PBEsol ΔSCF on r2SCAN+rVV10 geometries predicts that an N atom (in C6H18N3Zr; bonded to 2 C and Zr, and to Zr of the surface; one of 2 alike) of the adsorbed product of the step O-H* + Zr(NMe2)4 → O-Zr(NMe2)3* + HNMe2 on hydroxylated monoclinic ZrO2(-111), with 4.5 bridging OH per nm² (coverage 0.75 per nm²) (remark: its lab check passed, but had no case like this; the product may have lower forms) has a core-level N 1s binding energy (from the vacuum level of the adsorbate-free surface, calibrated to one measured line) of 402.78 eV.